Crystal	Symmetry	Method	Result
PaRb3Se8	I-42m	r2SCAN+rVV10	electron density of states mass 12 m_e; effective density of conduction states at 300 K 9.9e+20 per cm³; distance to the next conduction band 0.00 eV; hole mass 1.3 m_e; hole density of states mass 1.9 m_e; effective density of valence states at 300 K 6.8e+19 per cm³
ordered Sr0.5Ca0.5MgAg2	R-3m	r2SCAN	mean Bader charge (Sr) 1.37 e; mean Bader charge (Ca) 1.39 e; mean Bader charge (Mg) 1.38 e; mean Bader charge (Ag) -1.38 e
Zn3NiSc4	P4/mmm	r2SCAN	elastic constant (C11) 132 GPa; elastic constant (C12) 68.1 GPa; elastic constant (C13) 71.1 GPa; elastic constant (C33) 122 GPa; elastic constant (C44) 62.8 GPa; elastic constant (C66) 68.1 GPa
Y2PtGa	P21/m	r2SCAN	bulk modulus 85 GPa
Y2ScIr4Ga3	P-4m2	r2SCAN	plasma frequency 3.55 eV; rms Fermi velocity 4.04 ×10⁵ m/s; resistivity times mean free path 16.6 ×10⁻¹⁶ Ω m²; lowest plasma frequency 3.15 eV; highest plasma frequency 3.73 eV; resistivity times mean free path along best axis 15.2 ×10⁻¹⁶ Ω m²
La2IrZn	Amm2	r2SCAN	electrons per atom (filled shells, Zn 3d) 9.9; band centre from the Fermi level (filled shells, Zn 3d) -7.37 eV
C22H22CoN4O6	P-1	r2SCAN+rVV10	hole mass within layers 9.6 m_e; hole density of states mass 6.6 m_e; effective density of valence states at 300 K 4.2e+20 per cm³; distance to the next valence band of its spin 0.08 eV; distance to the valence top of the other spin 0.36 eV
Pd3Hf2Sc	P4/mmm	r2SCAN	states at the Fermi level 0.84 per eV per atom
Ir2ScB2	I4/mmm	r2SCAN	plasma frequency 5.28 eV; rms Fermi velocity 6.35 ×10⁵ m/s; resistivity times mean free path 11.7 ×10⁻¹⁶ Ω m²; lowest plasma frequency 4.74 eV; highest plasma frequency 6.23 eV; resistivity times mean free path along best axis 8.15 ×10⁻¹⁶ Ω m²
UCs2I2Cl4	I4/mmm	HSE06	calculated band gap 3.08 eV
C13H15ClN2O	P21	r2SCAN+rVV10	elastic constant (C46) 0.4 GPa
CdGdCsO3	Cmcm	r2SCAN	electron mass (along c) 0.46 m_e; electron mass (along b) 0.51 m_e; electron mass (along a) 0.54 m_e